Calculated properties

formula  space group  case  functional  remark  result
La2Rh3Si4Zn  P-4m2  neutral zinc vacancy, supercell of 40 atoms  r2SCAN+SOC  -  density of states within about 0.4 eV of the Fermi energy 0.597 states/eV per atom
MgO4RhZn  Imma  aluminum substituting for zinc, 1/4 substitution  r2SCAN meta-GGA  -  density of states within about 0.4 eV of the Fermi energy 0.363 states/eV per atom; spin polarisation in the vicinity of the Fermi level -58.44 %; total spin magnetic moment of the cell 2.989 μB; maximum spin magnetic moment on a single atom 0.420 μB
GaPd2SnSr  P4/nmm  neutral tin vacancy, supercell of 30 atoms  DFT (PBEsol)  -  density of states within about 0.4 eV of the Fermi energy 0.535 states/eV per atom
FeNi14Si  P4/mmm  neutral nickel vacancy (site 1 of 5), supercell of 32 atoms  r2SCAN meta-GGA  -  density of states within about 0.4 eV of the Fermi energy 0.909 states/eV per atom; spin polarisation in the vicinity of the Fermi level -61.23 %; total spin magnetic moment of the cell 22.87 μB; maximum spin magnetic moment on a single atom 3.146 μB
Al4PdPt3Sr2  P-4m2  neutral platinum-on-aluminum antisite defect (site 2 of 3), supercell of 30 atoms  r2SCAN meta-GGA  -  density of states within about 0.4 eV of the Fermi energy 0.426 states/eV per atom
barium iron tantalate  P4/mmm  neutral oxygen self-interstitial, supercell of 30 atoms  DFT (PBEsol)  not the ground state  density of states within about 0.4 eV of the Fermi energy 0.202 states/eV per atom; spin polarisation in the vicinity of the Fermi level -45.28 %; total spin magnetic moment of the cell 11.89 μB; maximum spin magnetic moment on a single atom 3.271 μB
Cu3Au-type Ir3Ti  -  indium substituting for iridium, 1/24 substitution  sX-LDA  -  density of states within about 0.4 eV of the Fermi energy 0.485 states/eV per atom
CrHfN3Ta  C2/m  -  DFT (PBEsol)  -  density of states within about 0.4 eV of the Fermi energy 0.415 states/eV per atom; spin polarisation in the vicinity of the Fermi level -3.71 %; G_Hill 141.1 GPa; Young's modulus (Voigt–Reuss–Hill average) 363.0 GPa; max. Γ phonon freq. (computed cell) 688.6 cm-1; maximum spin magnetic moment on a single atom 1.946 μB
In3MgPd3  R-3m  lead substituting for indium, 1/12 substitution  LDA (VWN)  -  density of states within about 0.4 eV of the Fermi energy 0.418 states/eV per atom
Ag6InAl  P4/mmm  Pb substituting for Ag (next to 8 Ag, 2 Al and 2 In), 1 in 24  PBEsol+D3(BJ)  -  density of states within about 0.4 eV of the Fermi energy 0.294 states/eV per atom
Al2Fe3Si  P63/mmc  -  DFT-LDA  -  density of states within about 0.4 eV of the Fermi energy 0.761 states/eV per atom; spin polarisation in the vicinity of the Fermi level -21.43 %; maximum spin magnetic moment on a single atom 1.302 μB
orthorhombic Al6Mn  -  silicon substituting for aluminum (site 2 of 3), 2.78% Si-doped  DFT (PBEsol)  -  density of states within about 0.4 eV of the Fermi energy 0.330 states/eV per atom
AlRu4Ta3  R-3m  niobium substituting for tantalum (8-fold site), 1/12 substitution  HISS  -  density of states within about 0.4 eV of the Fermi energy 0.507 states/eV per atom
CuNiV2  P4/mmm  neutral copper-on-nickel antisite defect, supercell of 36 atoms  DFT (PBEsol)  -  density of states within about 0.4 eV of the Fermi energy 1.021 states/eV per atom
Ag7Cu2  P-3m1  lead substituting for silver (site 2 of 4), 1/28 substitution  optB86b-vdW  -  density of states within about 0.4 eV of the Fermi energy 0.293 states/eV per atom
BaGa9Ir2  P6/mmm  neutral iridium vacancy, supercell of 24 atoms  DFT (PBEsol)  -  density of states within about 0.4 eV of the Fermi energy 0.336 states/eV per atom
HfTa5W6  C2/m  neutral tungsten vacancy (14-fold site), supercell of 24 atoms  HSE06 hybrid DFT  -  density of states within about 0.4 eV of the Fermi energy 0.820 states/eV per atom
Hf2Se4Te2Ti  C2/m  antimony substituting for hafnium, 1/6 substitution  BEEF-vdW  -  density of states within about 0.4 eV of the Fermi energy 0.316 states/eV per atom
Au3Ba4Zn  Pmm2  neutral zinc vacancy, supercell of 32 atoms  AM05  -  density of states within about 0.4 eV of the Fermi energy 0.677 states/eV per atom
AgAu2Sn4  R-3m  -  SCAN  -  density of states within about 0.4 eV of the Fermi energy 0.367 states/eV per atom
Al3Hf2Zn  R-3m  -  MS0  -  density of states within about 0.4 eV of the Fermi energy 0.430 states/eV per atom
Ge2La2Pd5  P4/mmm  neutral palladium vacancy (14-fold site), supercell of 36 atoms  BEEF-vdW  -  density of states within about 0.4 eV of the Fermi energy 0.509 states/eV per atom
Mg3Pd  P63cm  neutral magnesium-on-palladium antisite defect, supercell of 24 atoms  DFT (PBEsol)  -  density of states within about 0.4 eV of the Fermi energy 0.402 states/eV per atom
Al8C3N4  R-3m  chlorine substituting for nitrogen (site 2 of 2), 1/12 substitution  HSE06 hybrid DFT  -  density of states within about 0.4 eV of the Fermi energy 0.077 states/eV per atom